Computed values

a 4-atom Co cluster on TiN(111), with a full layer of O in the places of the next N, and H on one O in three, lowest flat-lying form by r2SCAN+rVV10 (remark: an idealized termination) → shortest Co-Co distance in the cluster 2.27 Å, min. distance to a surface oxygen atom 1.92 Å, Bader net charge on the supported cluster (positive = electron-deficient) 1.01 e, total Hirshfeld spin moment of the cluster 8.9 Bohr magnetons, adhesion energy of the cluster to the support, without cluster relaxation energy (positive = attractive) 3.79 eV
an isolated pair of neutral Hf and Tl atoms, lowest electronic state found, spin-unrestricted by scalar-relativistic r2SCAN (remark: spin-contaminated, so the true ground state's may differ) → difference between the numbers of majority- and minority-spin electrons at 1.8 Å 1, difference between the numbers of majority- and minority-spin electrons at 2 Å 1, difference between the numbers of majority- and minority-spin electrons at 2.2 Å 1, difference between the numbers of majority- and minority-spin electrons at 2.4 Å 3